Simulation summary

According to r²SCAN+rVV10, the reaction O-H* + HfCp2Me2 → O-Hf(C5H5)2Me* + CH4 (HfCp2Me2 = bis(cyclopentadienyl)dimethylhafnium) at a full inhibitor layer of acetylacetone (enol) (bound by Hacac + OH* → C5H7O2* + H2O; 3.3 per nm²) on amorphous HfO2 with 6.7 OH per nm² (1.19 nm² cell) (remark: not checked against measurements; a surface atom is drawn up, over an unknown barrier; one patch of a glass that a learned potential made) has an overall energy change of reaction from isolated reactants to isolated products of -0.16 eV.

According to PBE0-D3(BJ)//ωB97X-D3(BJ), the CoCl(NH$_{3}$) + Cl⁺ + 2e⁻ channel in the electron ionization of gas-phase CoCl$_{2}$(NH$_{3}$) (remark: not checked against measurements) has a thermochemical threshold at 0 K of 16.67 eV.

At the a mean-field microkinetic model on rev-vdW-DF2 (worse than guessing on published processes) level, thermal ALD of Ru on Ru(0001) from RuH2(PF3)4, then O2, then CH3OH (doses: 10 Pa for 2 s then 100 Pa for 10 s then 100 Pa for 10 s, with 5 s purges) (remark: this model missed its lab check; unlimited, CVD-like growth from an endless supply of gas; not yet steady) shows a net Ru GPC at 100 °C of 0.15 atoms/nm² and a net Ru GPC at 400 °C of 0.53 atoms/nm².

According to rev-vdW-DF2, gaseous Ti(C9H15N2)(C5H4tBu)Cl2 (C9H15N2 has SMILES CC(C)c1cc(C(C)C)[n-]n1) (from the crystal with space group C2/c, 4 formula units per primitive cell) has a permanent dipole moment of 4.37 D, a mean distance between bonded titanium and chlorine atoms of 2.276 Å, a mean distance between bonded titanium and nitrogen atoms of 2.031 Å and a mean distance between bonded titanium and carbon atoms of 2.379 Å.

At the r²SCAN with HSE06 band edges level, the platinum interstitial in sinoite (N$_{2}$OSi$_{2}$) (dopant-favourable growth limit, μ_Pt − μ_Pt(elemental) = -0.31 eV) (remark: a lower state may be missing; an unsure finite-size correction; not checked against measurements) shows an E$_{f}$(q = +2, E$_{F}$ = E$_{VBM}$) of 0.87 eV, an E$_{f}$(q = -3, E$_{F}$ = E$_{VBM}$) of 20.85 eV and an E$_{f}$(q = -4, E$_{F}$ = E$_{VBM}$) of 26.82 eV.

According to CCSD(T)//ωB97X-D3(BJ), gaseous FeBr (name: iron monobromide) (remark: not checked against measurements; a ground state's spin is unsure) has a vertical IP of 8.04 eV, an adiabatic IE of 7.90 eV, a VEA of 1.66 eV and an EA (adiabatic) of 1.71 eV.

At the r2SCAN level, an unsupported (110) film with a thickness of 0.23 nm, made of cubic Ta [Im-3m, cubic] (1 monolayer, 300 K, transport along [001]) (remark: not checked against measurements) shows a Sharvin conductance per width G$_{Sh}$/W at a Fermi-level offset of -0.2 eV of 8.35 G₀/nm, a Sharvin conductance per width G$_{Sh}$/W at a Fermi-level offset of -0.1 eV of 8.15 G₀/nm, a Sharvin conductance per width G$_{Sh}$/W at a Fermi-level offset of +0.1 eV of 8.02 G₀/nm and a Sharvin conductance per width G$_{Sh}$/W at a Fermi-level offset of +0.2 eV of 8.02 G₀/nm.

At the PBE0-D3(BJ)//ωB97X-D3(BJ) level, the GeH$_{2}$(CF$_{3}$) + H channel of gas-phase GeH$_{3}$(CF$_{3}$) dissociation (remark: not checked against measurements) shows a dissociation energy at 0 K of 3.49 eV.

According to BEEF-vdW on rev-vdW-DF2 geometries, an ordered monolayer of the phosphonic acid C10H6F17O3P (R-PO(OH)2 → RPO3* + H2, R = 1H,1H,2H,2H-perfluorodecyl) on pristine Cu(111) (2.6 molecules/nm², 1 per cell) (remark: this kind of calculation missed its lab check; such changes were mostly too negative) has an overlayer-induced change in work function ΔW of 1.05 eV.

At the RPBE + defect scattering theory level, H substituting for Al in an off-center position in tetragonal Al$_{3}$Ti [I4/mmm, tetragonal] (D0_22-ordered, aluminum site at Wyckoff 2b) (remark: not checked against measurements) shows an average residual resistivity per at.% over crystal directions, dilute limit of 11.3 μΩ cm per at.%.

At the HSE06-D3(BJ)//r²SCAN+rVV10 with a CCSD(T) cluster correction level, the reaction O-Si(OEt)3* + H → O-Si(OEt)2(OCHMe)* + H2 (hydrogen abstraction by a radical; following O-H* + Si(OEt)4 → O-Si(OEt)3* + EtOH; the grafted Si is bonded to one O of the surface) on α-cristobalite SiO2(101) with 4.9 single silanols per nm² (1.63 nm² cell) (remark: not checked against measurements) shows a reaction barrier with respect to the adsorbed initial state of 0.35 eV, an energy of the activated complex with the isolated reactants taken as zero of 0.41 eV, a transition-state energy relative to the adsorbed products of 0.64 eV and an effective activation barrier E$_{eff}$ (maximum height of any state above any preceding state, desorption included) of 0.41 eV.

At the r2SCAN level, LiNbO3 [R3c] (LiNbO3-type structure, in uniaxial strain normal to (11-20), lateral lattice held) shows a length of the most stretched Li–O bond at 0% tensile strain of 2.049 Å, a length of the most stretched Li–O bond at 1.2% tensile strain of 2.085 Å, a length of the most stretched Li–O bond at 3% tensile strain of 2.148 Å, a length of the most stretched Li–O bond at 6% tensile strain of 2.283 Å, a length of the most stretched Li–O bond at 7.5% tensile strain of 2.439 Å and a length of the most stretched Li–O bond at 8.1% tensile strain of 2.521 Å.